Simulation summary

| formula | system | functional | remark | result |
|---|---|---|---|---|
| stibnite Sb2S3 | interstitial sodium atom (Na_i) | DD-RSH-CAM | - | d_min(Na–S), q = +1 2.72 angstrom |
| clean (0001) facet of α-Al2O3 | ligand transfer O* + Hacnac → O-H* + acnac* (acnac = 4-iminopent-2-en-2-olate), which hands acnac to a top Al atom (originally bonded to 3 O), A = 1.37 nm² per surface cell | r2SCAN+rVV10 | not checked against measurements | E(TS) − E(adsorbed state) 0.42 eV; TS energy relative to separated reactants -2.13 eV; energy barrier for the back reaction 0.80 eV |